Calculated properties

formula & system & functional & remark & out-of-plane IR intensity per cell [km/mol] \\
\hline
hydroxylated (101) face of α-cristobalite SiO2 with 4.9 OH nm⁻² present as single silanols & band of the Si-O stretch of OH bonded to Si (mixed with the bend of OH bonded to Si; motion of the slab's own bonds; the lower in wavenumber of 2 such; 3 modes per cell) at the reacting site before the step O-HfCl3* + glycol → O-HfCl2(OCH2CH2OH)* + HCl (earlier: HfCl4 binds at O-H and loses Cl as HCl), cell area 1.6 nm² & rev-vdW-DF2 & not checked against measurements & 190 \\